Simulation summary

Ge–Si bond oxidation by H2O2 in aqueous solution for the Ge(OSiH3)(SiH3)2-SiH3 cluster model of SiGe beneath its native oxide, reactants plus 3 explicit H2O, etchant conc. 1 M, multistep oxidative route by ωB97M-V/SMD//B3LYP-D4 (remark: this method missed its lab check; the change with temperature is unreliable; ωB97M-V's barriers for Ge and SiGe are far above those from measured etch rates) => Gibbs free energy barrier at 80 °C (largest rise from the reactants or any preceding minimum) 112.3 kJ mol⁻¹, log10 of the reaction rate per bond in 1/s from the Eyring equation at 80 °C with 1 M etchant -3.7
reaction Ir(EtCp)(cod)(g) + 67/4 O2(g) → Ir(s) + 15 CO2(g) + 7 H2(g) + 7/2 H2O(g), cod: 1,5-cyclooctadiene by r²SCAN+rVV10//rev-vdW-DF2 (remark: this method missed its lab check, putting depositions too far uphill) => electronic contribution to the reaction energy -65.62 eV, thermodynamic driving force as ΔG of reaction at 200 °C, each gas at 1 bar -71.01 eV, thermodynamic driving force as ΔG of reaction at 300 °C, each gas at 1 bar -71.95 eV, thermodynamic driving force as ΔG of reaction at 400 °C, each gas at 1 bar -72.92 eV
beta-Si3N4 (P63/m), Zr on Si's site, with the pure elements as reservoirs by r²SCAN with HSE06 band edges (remark: not checked against measurements) => defect formation energy at mid-gap 0.81 eV, favored charge state for the Fermi level at the gap center 0.00 e
m-ZrO2, diffusion of interstitial palladium, path: the lowest for long-range travel within one plane, charge 0 by HSE06 (remark: not checked against measurements) => minimum eigenvalue of ΔPij = Pij(saddle) − ⟨Pij(ground state)⟩, averaged over orientations, P being the elastic dipole tensor (positive for expansion) 2.7 eV, intermediate principal value of the saddle-point elastic dipole tensor relative to the orientation-averaged ground state (positive = expansive) 15.2 eV, highest principal value of the activation elastic dipole tensor (saddle point minus orientation-averaged ground state, positive for expansion) 25.2 eV
neutral Be atom interacting with a neutral Ga atom in vacuum, lowest-energy electronic solution found, vs. two non-interacting atoms by scalar-relativistic Hartree-Fock (remark: not checked against measurements) => interaction energy ΔE_int at 0.8 Å 60.31 eV, interaction energy ΔE_int at 0.9 Å 39.62 eV, interaction energy ΔE_int at 1 Å 27.08 eV, interaction energy ΔE_int at 1.1 Å 18.92 eV, interaction energy ΔE_int at 1.2 Å 13.31 eV, interaction energy ΔE_int at 1.3 Å 9.305 eV
Cl on O's site in amorphous InGaZnO4 of low density (5.53 g/cm³), at an O site originally bonded to Ga at 1.85 Å, Zn at 1.93 Å, In at 2.14 Å, Fermi level at the conduction band minimum, against ½Cl2 and ½O2 by HSE06 (relaxed in HSE06) (remark: a learned potential made the glass; not checked against measurements; one site in one model; includes a lasting rearrangement of the glass) => energy required to form the defect in charge state +1 1.14 eV
gas-phase dissociative electron attachment e⁻ + SiH3(tBu) → SiH3⁻ + tBu by B2GP-PLYP-D3(BJ)//ωB97X-D3(BJ) (remark: not checked against measurements) => thermochemical reaction threshold ΔE(0 K) 2.05 eV
hydrolytic cleavage of the silicon–oxygen bond of the SiO2 model compound SiF3-OSiH3 by H2O in an aqueous medium, pure water, 3 explicit water molecules added, via the associative pathway by LC-ωPBE-D3(BJ)/SMD//B3LYP-D4 (remark: this method missed its lab check) => Gibbs free energy barrier at 25 °C (largest rise from the reactants or any preceding minimum) 32.1 kJ mol⁻¹, log10 of the Eyring rate constant per bond (s⁻¹) in pure water at 25 °C 7.2
hexagonal SnZnCa (P63/mmc), after r2SCAN structural relaxation by HSE06 + Boltzmann transport with a constant relaxation time (remark: the same calculation in r2SCAN missed its lab check on Hall coefficients for a constant mean free path; its Fermi surface is small, so slight doping could change this greatly; the mean Hall coefficient's sign depends on the scattering that is assumed; so anisotropic that a polycrystal's value can lie far from the mean) => ordinary low-field Hall coefficient RH for B ∥ a at 295 K (negative for electrons) 120 ×10⁻¹⁰ m³/C, weak-field ordinary Hall constant at 295 K for a c-axis field (positive if hole-like) 175 ×10⁻¹⁰ m³/C, orientationally averaged weak-field ordinary Hall coefficient at 295 K 138 ×10⁻¹⁰ m³/C
atomic H adsorbed on bare Mo(110), coverage 0.89 per nm² by RPBE => shortest interfacial H-Mo bond, adsorbate H to substrate Mo 1.94 Å
gaseous InMe2(nBu)⁺, doublet, cation of: butyldimethylindium by ωB97X-D3(BJ) => In partial atomic charge (Hirshfeld) 0.72 e, Hirshfeld charge on each CH3 ligand -0.04 e, Hirshfeld charge on the butyl ligand 0.36 e, Hirshfeld spin population on the In atom 0.14, Hirshfeld spin on each CH₃ ligand 0.04, Hirshfeld spin population on the butyl ligand 0.78
pristine Cu(111), reaction [C5H9O2]* + Hf(NMe2)4 → NMe2* + [C5H9O2]Hf(NMe2)3* (Hf(NMe2)4 = tetrakis(dimethylamido)hafnium) at a full inhibitor layer of pivalic acid (bound by tBuCOOH → C5H9O2* + ½ H2; 3.4 per nm²), less one molecule per cell,, lateral cell area: 1.48 nm² by r²SCAN+rVV10 (remark: an unconfirmed saddle) => Bader charge on the reacting Cu atom in the transition state 0.18 e, Bader charge on the reacting O atom in the transition state -1.32 e, Bader charge on the reacting Hf atom in the transition state 2.47 e, Bader charge on the reacting N atom in the transition state -1.15 e
amorphous SiO2 with an areal OH density of 4.1 groups/nm², reaction O-H* + SiMe3(NMe2) → O-SiMe3* + HNMe2 (first ligand exchange), 1.45 nm² slab cell by rev-vdW-DF2//r²SCAN+rVV10 (remark: not checked against measurements; one patch of a glass that a learned potential made) => adsorption energy prior to reaction, negative for binding -0.97 eV, E(separated products) − E(separated reactants) -0.92 eV, reaction energy at the most stable site found, from separated reactants to separated products -0.96 eV, product-complex energy relative to the separated reactants (products adsorbed, not yet desorbed) -1.39 eV, product desorption energy 0.47 eV
an isolated pair of neutral Au and Bi atoms, lowest electronic state found, spin-unrestricted by scalar-relativistic r²SCAN => total spin squared ⟨S²⟩ at an interatomic distance of 1.6 Å 2.01, total spin squared ⟨S²⟩ at an interatomic distance of 1.8 Å 2.01, total spin squared ⟨S²⟩ at an interatomic distance of 2 Å 2.01, total spin squared ⟨S²⟩ at an interatomic distance of 2.2 Å 2.01, total spin squared ⟨S²⟩ at an interatomic distance of 2.4 Å 2.01
reaction CO* → C* + O* on Si-terminated IrSi(011) (axes b < a < c) by r²SCAN+rVV10//rev-vdW-DF2 (remark: the same calculation in rev-vdW-DF2 missed its lab check) => intrinsic activation energy of the surface step, from the adsorbed reactant 2.65 eV, transition-state energy referenced to the vapor-phase reactant 1.03 eV
GaN(10-10) surface with one OH on every surface Ga atom and one H on every surface N atom, etch step *Ga + *OH + HF(g) + H2O(g) → *Ga-F + H2O(g) + H2O(g) (HF turning OH into H2O, with H2O as the proton's relay), periodic slab with a lateral area of 0.99 nm² by r²SCAN+rVV10 => Ga-F distance at the transition state (a bond that the reaction forms) 2.57 Å, O-H distance at the transition state (a bond that the reaction forms, shorter of two) 1.14 Å, O-H distance at the transition state (a bond that the reaction forms, longer of two) 1.21 Å, scissile F–H bond length in the transition structure 1.20 Å, scissile O–H bond length in the transition structure 1.20 Å, scissile O–Ga bond length in the transition structure 1.91 Å
amorphous oxide with a metal composition of In:Ga:Zn = 2:3:1, In atom (bonded to 6 O at 2.08 to 2.37 Å), non-defective cell, melt-quench realization 2 by HSE06 on r²SCAN geometries (remark: such values missed their lab check, which had only other elements; a learned potential made the glass) => ¹¹⁵In NMR quadrupolar coupling parameter C_Q 203 MHz
H-covered Si(001)-2×1 with unrebonded SB steps, reaction H* + H* → H2(g) (recombinative desorption) at two neighbouring atoms of a step's edge (Ge-H and Ge-H), 4.73 nm² cell by transition-state theory on HSE06-D3(BJ)//r²SCAN+rVV10 with a ωB97M-V cluster correction (remark: r2SCAN+rVV10 missed its lab check on barriers; a spin crossing wasn't calculated; a state with two lone dangling bonds may have a lower, spin-polarized form) => log k (base 10, s⁻¹), 400 °C -3.1, log k (base 10, s⁻¹), 600 °C 0.8, log k (base 10, s⁻¹), 800 °C 3.3, log k (base 10, s⁻¹), 1000 °C 4.9
zinc-blende InP (F-43m), interstitial O, neutral, 1e20 defects/cm³ by PBEsol (partly with r²SCAN force constants) + T-matrix and Boltzmann transport (remark: the same calculation in r2SCAN missed its lab check; rough, as an atom is too loosely held to be harmonic) => phonon thermal conductivity degradation (T = 300 K) 60 %, added lattice thermal resistivity Δ(1/κL) at 300 K 30 m K/kW
c-Si, substitutional niobium atom (Nb(Si)), charge -1, spin 1, about Td symmetry, nucleus: Si with 4 Si at 2.34 to 2.36 Å, 3.89 Å from the atom with the most spin, mean of 12 alike by DD-PBE0 on HSE06 geometries => local spin population from Voronoi analysis 0.016 electrons
amorphous Si42C10O64 cell representing H-free SiOC with 9 at.% C, reaction Si-C + NH3 → Si-NH2 + H-C of one molecule with one Si-C bond, at one 1.94 Å bond picked for a low transition state, with the attacked Si bonded to 3 O and 1 C, and the leaving C to 4 Si at angles of 106°, 110° and 114° to the bond, with the molecule beside it, before it reacts by r²SCAN+rVV10 (remark: the glass is a bond-switching model) => partial charge of the attacked silicon from Bader analysis 3.08 e, QTAIM charge of the leaving C atom -2.71 e, q_Bader(N of the molecule) -1.31 e, Bader charge of the transferred hydrogen 0.47 e
CH3CCH adsorbed on the Al-terminated (110) surface of γ-TiAl by r²SCAN+rVV10//rev-vdW-DF2 (remark: the same calculation in rev-vdW-DF2 missed its lab check; the slab's lower magnetic state isn't used) => E_ads (negative if bound) -2.64 eV, ΔE_form (ref. CH4(g) and H2(g)) 2.67 eV
pristine Ru(0001), reaction Ru(EtCp)(NC4H4) → Ru(EtCp)* + NC4H4* (Ru(EtCp)(NC4H4) = (ethylcyclopentadienyl)(pyrrolyl)ruthenium) at a full inhibitor layer of acetic acid (bound by AcOH → C2H3O2* + ½ H2; 7.6 per nm²), less one molecule per cell,, 1.57 nm² surface unit cell, gas-phase pressure of 10 Pa by transition-state theory on r²SCAN+rVV10 (remark: not checked against measurements; a surface atom is drawn up, over an unknown barrier; an inhibitor lifts off the surface, over an unknown barrier; from a constrained structure, not a true saddle; includes a rearrangement of the surface; the final products' energy is unknown; the inhibitors move aside, over an unknown barrier; with estimated vibrations) => log10 of the net rate per site in s⁻¹ at 150 °C, ignoring competing reactions -80.4, log10 of the net rate per site in s⁻¹ at 250 °C, ignoring competing reactions -65.3, log10 of the net rate per site in s⁻¹ at 350 °C, ignoring competing reactions -54.9
amorphous Al2O3 surface with OH at an areal density of 7.2 nm⁻², surface O atom (bonded to Al, and to Si of the adsorbate; accepting an H bond from O; 0.4 Å below the adsorbate-free surface's top heavy atom) beside reacted SiMe3Cl (split into C3H9Si (on O) and Cl (with no bond to the surface)), adsorbate coverage of 0.90 per nm² by r²SCAN ΔSCF on r²SCAN+rVV10 geometries (remark: its lab check passed, but had no case like this; one small patch, and a learned potential made the glass; the surface is metastable, as it has a lower form; other products may be lower) => O 1s core-level binding energy (CLBE, from the surface's pre-adsorption vacuum level, aligned to one measured peak) 536.05 eV, oxygen 1s core-electron binding energy shift (ΔCEBE) from the same level in the substrate 0.02 eV, O 1s XPS shift due to initial-state effects, measured from the substrate's own peak -0.18 eV, core-hole screening contribution to the O 1s BE shift relative to the substrate signal 0.20 eV